Simulation summary

r2SCAN+SOC gives neutral Ga_Al in hexagonal SnAl3Ga2Sr5 [P-6m2] (33-atom cell) a DOS near E_F (about ±0.4 eV) of 0.328 states/eV per atom.

HSE06 predicts that Hf_Ta (next to 4 Mo and 4 Ta) in triclinic MoTa7 [P-1] (1 in 28) has a DOS near E_F (about ±0.4 eV) of 0.919 states/eV per atom.

N12 gives monoclinic ordered Co3Al1.5Ga2.5 [Pm] a DOS near E_F (about ±0.4 eV) of 0.708 states/eV per atom.

r2SCAN predicts that Nb substituting for Ta (site 3 of 5) in Ta5W2CN6 [P3m1] (20% Nb) has a DOS near E_F (about ±0.4 eV) of 0.285 states/eV per atom.